First-principles data

Compound  Method  VBO (KBr relative to Ga2AsP) [eV]  CBO (KBr relative to Ga2AsP) [eV]
Fm-3m KBr (110) on P-4m2 Ga2AsP (100) [zincblende (110)]  r2SCAN+rVV10 with HSE06 band edges  -2.16  1.60